CuZnAs [P63mc], +1.6% biaxial strain in the (11-20) plane
functional: r2SCAN meta-GGA
density of electronic states g(E) within roughly 0.2 eV on either side of the Fermi level: 0.058 states/eV per atom
energy difference ΔE with respect to the unstrained lattice: 3.215 meV atom⁻¹
mean biaxial stress (tension positive): 1.791 GPa

CaB2O4 [Cccm]
functional: SevenNet-0 (machine-learned potential)
bulk elastic modulus: 102 GPa

VTi3Ta2C3 [P3m1]
functional: GGA-PBEsol
remark: without LO-TO splitting
highest phonon wavenumber at q = 0 (without LO–TO splitting): 668 cm^-1

SnNiIn [F-43m]
functional: WC
calculated band gap: 0.0 eV

Pt4LaCa [C2/m]
functional: HISS
volume: 22 Å^3/atom

Mg2Si2PSb3 [C2]
functional: LAK
harmonic average of the effective mass of holes over crystal directions: 0.265 m_0

PtSn3S4Se4 [P3m1]
functional: r2SCAN+D3(BJ)
calculated band gap: 1.3 eV

InPtRhZr [I-4m2]
functional: r2SCAN meta-GGA
remark: doubtful
electrical resistivity at 300 K: 31 micro-ohm cm